{"formula": "In(OH)3", "sg": "#148", "case": "on the r2SCAN structure", "xc": "LC-ωPBE", "calculated minimum direct energy gap [eV]": 10.36, "observed": "In(OH)3 (Im-3): band gap = 5.17 eV"}
{"formula": "perovskite EuMnO3", "xc": "r²SCAN+rVV10", "E_form [eV atom⁻¹]": -2.84}